compound & case & functional & result \\
\hline
an intermediate of the gas-phase ligand exchange HfH(CH3O)3 + BH3 → HfH2(CH3O)2 + BH2OCH3 & singlet, with both the old and the new bonds & ωB97X-D3(BJ) & Hf–O separation for the bond that undergoes scission in the reaction 2.08 Å; MBO of the Hf–O bond that breaks in the reaction 0.56; B–H separation for the bond that undergoes scission in the reaction 1.27 Å; MBO of the B–H bond that breaks in the reaction 0.68; d(Hf–H) for the bond formed by the reaction 2.12 Å; Mayer bond order of the Hf–H bond formed in the reaction 0.28 \\
second reaction intermediate of aqueous-phase cleavage of HfF3-OHf(OH)3, a HfO2 cluster model, at the Hf-O bond by H2O2 with its O-O bond preserved & 3 further explicit waters, etchant at 1 mol/L, a path on which the metal first binds the new group; at this point: with the bond whole and a new group other than water on the metal & B3LYP-D4/C-PCM & distance between the central Hf and the leaving O 2.176 Å \\